Relaxed structures from a DFT study of the reaction In(CH3)3(g) → In(CH3)2* + CH3* (dissociative adsorption) at neighbouring atoms of two dimers in one row (bare Si and bare Si) on otherwise H-covered Si(001)-2×1

They can include metastable forms and reference structures, such as a clean host or a free molecule. Learned potentials proposed many of the starting structures, and made any amorphous part.

A slab (C3H55InSi112), relaxed in r2SCAN+rVV10 with the first 64 atoms held:
171
Lattice="15.3748 0 0 0 15.3748 0 0 0 27.5" pbc="T T F"
H 1.922 0.789 6
H 5.766 0.789 6
H 9.609 0.789 6
H 13.453 0.789 6
H 1.922 3.055 6
H 5.766 3.055 6
H 9.609 3.055 6
H 13.453 3.055 6
H 1.922 4.633 6
H 5.766 4.633 6
H 9.609 4.633 6
H 13.453 4.633 6
H 1.922 6.899 6
H 5.766 6.899 6
H 9.609 6.899 6
H 13.453 6.899 6
H 1.922 8.476 6
H 5.766 8.476 6
H 9.609 8.476 6
H 13.453 8.476 6
H 1.922 10.742 6
H 5.766 10.742 6
H 9.609 10.742 6
H 13.453 10.742 6
H 1.922 12.32 6
H 5.766 12.32 6
H 9.609 12.32 6
H 13.453 12.32 6
H 1.922 14.586 6
H 5.766 14.586 6
H 9.609 14.586 6
H 13.453 14.586 6
Si 1.922 1.922 6.968
Si 5.766 1.922 6.968
Si 9.609 1.922 6.968
Si 13.453 1.922 6.968
Si 1.922 5.766 6.968
Si 5.766 5.766 6.968
Si 9.609 5.766 6.968
Si 13.453 5.766 6.968
Si 1.922 9.609 6.968
Si 5.766 9.609 6.968
Si 9.609 9.609 6.968
Si 13.453 9.609 6.968
Si 1.922 13.453 6.968
Si 5.766 13.453 6.968
Si 9.609 13.453 6.968
Si 13.453 13.453 6.968
Si 0 1.922 8.327
Si 3.844 1.922 8.327
Si 7.687 1.922 8.327
Si 11.531 1.922 8.327
Si 0 5.766 8.327
Si 3.844 5.766 8.327
Si 7.687 5.766 8.327
Si 11.531 5.766 8.327
Si 0 9.609 8.327
Si 3.844 9.609 8.327
Si 7.687 9.609 8.327
Si 11.531 9.609 8.327
Si 0 13.453 8.327
Si 3.844 13.453 8.327
Si 7.687 13.453 8.327
Si 11.531 13.453 8.327
Si 7.658 0 9.686
Si 11.556 0 9.686
Si 15.332 0 9.686
Si 3.875 3.843 9.681
Si 7.659 3.843 9.68
Si 11.565 3.842 9.681
Si 15.338 3.846 9.687
Si 3.881 7.689 9.683
Si 7.661 7.687 9.681
Si 11.566 7.686 9.679
Si 15.337 7.688 9.687
Si 3.88 11.532 9.683
Si 7.66 11.532 9.684
Si 11.561 11.533 9.683
Si 15.334 11.53 9.689
Si 3.882 15.373 9.688
Si 1.918 -0.001 10.95
Si 1.922 3.842 10.959
Si 9.613 3.834 10.955
Si 1.924 7.691 10.955
Si 9.616 7.696 10.953
Si 1.921 11.536 10.954
Si 9.613 11.539 10.96
Si 9.606 15.362 10.969
Si 5.765 3.832 11.113
Si 13.448 3.843 11.132
Si 5.771 7.7 11.121
Si 13.447 7.695 11.132
Si 5.767 11.543 11.121
Si 13.444 11.532 11.134
Si 5.773 15.36 11.133
Si 13.442 15.367 11.131
Si 1.915 1.918 12.271
Si 9.604 1.916 12.274
Si 1.918 5.771 12.276
Si 9.626 5.764 12.25
Si 1.918 9.612 12.275
Si 9.607 9.616 12.264
Si 9.581 13.446 12.295
Si 1.915 13.457 12.273
Si 5.773 1.916 12.521
Si 13.436 1.918 12.53
Si 5.78 5.762 12.494
Si 13.438 5.772 12.531
Si 5.816 9.624 12.518
Si 13.418 9.611 12.544
Si 5.807 13.445 12.549
Si 13.416 13.449 12.543
Si 7.806 5.764 13.723
Si 3.77 9.654 13.738
Si 3.746 13.461 13.744
Si 0.098 1.915 13.762
Si 3.737 1.909 13.753
Si 7.793 1.9 13.773
Si 11.408 1.908 13.777
Si 3.761 5.736 13.753
Si 0.101 5.761 13.769
Si 11.408 5.774 13.781
Si 0.094 9.623 13.763
Si 11.385 9.644 13.794
Si 7.832 9.736 13.769
Si 7.814 13.336 13.832
Si 11.385 13.418 13.792
Si 0.091 13.457 13.758
Si 3.108 7.702 14.867
Si 8.364 7.729 14.883
Si 0.709 3.836 14.982
Si 3.114 3.824 14.974
Si 8.396 3.845 14.965
Si 10.804 3.84 14.983
Si 0.698 7.696 14.979
Si 10.777 7.702 14.987
Si 0.708 11.541 14.981
Si 10.667 11.53 15.03
Si 3.112 11.554 14.969
Si 8.378 15.33 14.975
Si 0.715 15.371 14.984
Si 3.123 15.369 14.98
Si 10.789 15.358 14.987
Si 8.237 11.51 15.316
H 6.366 7.677 16.11
H 3.65 7.712 16.341
H 0.184 0 16.38
H 3.66 0 16.375
H 7.862 0.007 16.378
H 11.323 0.004 16.383
H 0.191 3.844 16.384
H 3.645 3.821 16.371
H 11.323 3.848 16.385
H 7.853 3.876 16.362
H 0.252 7.692 16.406
H 11.27 7.683 16.4
H 0.188 11.531 16.382
H 11.365 11.523 16.355
H 3.644 11.561 16.364
C 7.384 7.707 16.541
H 7.579 6.816 17.139
H 7.551 8.633 17.096
H 5.326 5.187 17.483
H 5.577 10.358 17.497
In 4.966 7.794 17.931
C 5.05 9.874 18.32
C 4.985 5.718 18.371
H 4.043 10.279 18.401
H 3.984 5.379 18.63
H 5.667 5.526 19.199
H 5.594 10.04 19.249

A slab (C3H55InSi112), relaxed in r2SCAN+rVV10 with the first 64 atoms held:
171
Lattice="15.3748 0 0 0 15.3748 0 0 0 27.5" pbc="T T F"
H 1.922 0.789 6
H 5.766 0.789 6
H 9.609 0.789 6
H 13.453 0.789 6
H 1.922 3.055 6
H 5.766 3.055 6
H 9.609 3.055 6
H 13.453 3.055 6
H 1.922 4.633 6
H 5.766 4.633 6
H 9.609 4.633 6
H 13.453 4.633 6
H 1.922 6.899 6
H 5.766 6.899 6
H 9.609 6.899 6
H 13.453 6.899 6
H 1.922 8.476 6
H 5.766 8.476 6
H 9.609 8.476 6
H 13.453 8.476 6
H 1.922 10.742 6
H 5.766 10.742 6
H 9.609 10.742 6
H 13.453 10.742 6
H 1.922 12.32 6
H 5.766 12.32 6
H 9.609 12.32 6
H 13.453 12.32 6
H 1.922 14.586 6
H 5.766 14.586 6
H 9.609 14.586 6
H 13.453 14.586 6
Si 1.922 1.922 6.968
Si 5.766 1.922 6.968
Si 9.609 1.922 6.968
Si 13.453 1.922 6.968
Si 1.922 5.766 6.968
Si 5.766 5.766 6.968
Si 9.609 5.766 6.968
Si 13.453 5.766 6.968
Si 1.922 9.609 6.968
Si 5.766 9.609 6.968
Si 9.609 9.609 6.968
Si 13.453 9.609 6.968
Si 1.922 13.453 6.968
Si 5.766 13.453 6.968
Si 9.609 13.453 6.968
Si 13.453 13.453 6.968
Si 0 1.922 8.327
Si 3.844 1.922 8.327
Si 7.687 1.922 8.327
Si 11.531 1.922 8.327
Si 0 5.766 8.327
Si 3.844 5.766 8.327
Si 7.687 5.766 8.327
Si 11.531 5.766 8.327
Si 0 9.609 8.327
Si 3.844 9.609 8.327
Si 7.687 9.609 8.327
Si 11.531 9.609 8.327
Si 0 13.453 8.327
Si 3.844 13.453 8.327
Si 7.687 13.453 8.327
Si 11.531 13.453 8.327
Si 3.878 0 9.685
Si 7.654 0 9.684
Si 11.563 0.001 9.683
Si 15.342 0 9.683
Si 3.876 3.843 9.684
Si 7.655 3.844 9.684
Si 11.562 3.844 9.685
Si 15.34 3.844 9.685
Si 3.879 7.688 9.684
Si 7.655 7.687 9.684
Si 11.565 7.686 9.682
Si 15.342 7.687 9.683
Si 3.877 11.531 9.684
Si 7.655 11.531 9.684
Si 11.563 11.531 9.684
Si 15.341 11.531 9.685
Si 1.922 0 10.958
Si 9.609 0.001 10.957
Si 1.921 3.843 10.958
Si 9.608 3.845 10.961
Si 1.922 7.687 10.956
Si 9.611 7.687 10.955
Si 1.922 11.531 10.958
Si 9.609 11.53 10.959
Si 13.453 0.001 11.124
Si 5.765 3.843 11.124
Si 13.451 3.844 11.128
Si 5.768 7.69 11.128
Si 13.453 7.686 11.124
Si 5.765 11.531 11.126
Si 13.452 11.53 11.126
Si 5.767 15.373 11.128
Si 1.921 1.921 12.274
Si 9.607 1.922 12.275
Si 1.921 5.766 12.274
Si 9.61 5.769 12.275
Si 1.922 9.608 12.272
Si 9.612 9.606 12.271
Si 1.921 13.453 12.274
Si 9.605 13.454 12.272
Si 5.765 1.922 12.527
Si 13.451 1.921 12.528
Si 5.767 5.765 12.525
Si 13.45 5.767 12.53
Si 5.774 9.613 12.531
Si 13.45 9.605 12.526
Si 5.768 13.451 12.53
Si 13.451 13.454 12.524
Si 0.108 1.921 13.768
Si 3.734 1.921 13.767
Si 7.794 1.923 13.77
Si 11.419 1.921 13.77
Si 0.109 5.766 13.767
Si 3.736 5.764 13.765
Si 7.796 5.779 13.766
Si 11.419 5.77 13.772
Si 0.107 9.607 13.764
Si 3.737 9.61 13.762
Si 7.809 9.616 13.768
Si 11.42 9.604 13.767
Si 7.799 13.438 13.77
Si 0.106 13.454 13.765
Si 3.735 13.452 13.767
Si 11.419 13.452 13.76
Si 0.717 -0.001 14.987
Si 3.125 -0.001 14.987
Si 0.717 3.843 14.986
Si 3.126 3.843 14.986
Si 10.811 3.846 14.986
Si 8.403 3.85 14.981
Si 0.718 7.688 14.986
Si 3.127 7.688 14.981
Si 8.378 7.695 15.013
Si 10.794 7.689 14.989
Si 0.711 11.53 14.981
Si 3.117 11.529 14.979
Si 8.389 11.534 15.033
Si 10.799 11.53 14.969
Si 8.4 15.368 14.981
Si 10.809 15.371 14.984
H 3.661 0 16.381
H 0.184 3.844 16.381
H 3.662 3.845 16.38
H 7.87 3.846 16.378
H 11.341 3.845 16.383
H 0.187 7.688 16.382
H 3.664 7.691 16.377
H 11.332 7.691 16.384
H 0.18 11.528 16.377
H 3.638 11.523 16.376
H 11.358 11.537 16.356
H 0.183 15.373 16.381
H 7.871 15.358 16.381
H 11.341 15.369 16.38
H 6.581 7.884 16.73
C 7.658 7.699 16.762
H 7.82 6.737 17.253
H 8.134 8.466 17.379
In 7.721 11.377 17.529
H 5.399 12.834 17.822
H 9.95 9.918 18.271
H 5.128 11.158 18.311
C 5.827 11.994 18.369
C 9.262 10.557 18.824
H 9.836 11.385 19.245
H 5.958 12.264 19.417
H 8.819 9.994 19.647
